First-principles data

| Compound | Symmetry | Theory | Mean atomic volume [A^3/atom] |
|---|---|---|---|
| Fe3NiP4 | Pmc21 | DFT (r2SCAN) | 11.4 |
| tetragonal CaRuSi | P4/nmm | DFT (r2SCAN) | 20.0 |
| orthorhombic Cs2ZrO3 | Cmcm | r²SCAN+rVV10 | 21.3 |
| cubic Dy4Os7Sn6 | Im-3m | DFT (r2SCAN) | 19.4 |
| monoclinic KI3 | C2/m | DFT (PBE) | 68.1 |
| Tb2PtAuZn2 | Pmc21 | DFT (PBE) | 20.3 |
| MnNb3S6 | P6322 | DFT (PBE) | 18.2 |
| cubic Ni2TiAl | Fm-3m | DFT (PBE) | 12.8 |